compound; system; theory; remark; E_c (intrinsic, max. path slope, forward) [MV/cm]; backward-switching intrinsic E_c, from the steepest gradient of the energy–polarization path [MV/cm]
non-centrosymmetric orthorhombic Pca21 ZrO2 with Se on 1.56% of the anion positions; stress: 0, cell: Zr32O63Se, polarization switching: homogeneous, path: via tetragonal; r2SCAN; "the same calculation in r2SCAN+rVV10 missed its lab check; the tetragonal structure is distorted; real films switch at far lower fields"; 11.4; 19.9
polar orthorhombic Hf0.5Zr0.5O2 (space group 29) with cation-site Ba at 3.12% and compensating O vacancies on 1.56% of the O sublattice; (001) film with ε_xx = ε_yy = -1% in the film plane, one Zr16Hf15BaO63 SQS supercell, homogeneous reversal, former spacer layers carrying the polarization afterwards and former polar layers acting as spacers; LDA; "the same calculation in r2SCAN+rVV10 missed its lab check; real films switch at far lower fields"; 12.1; 9.9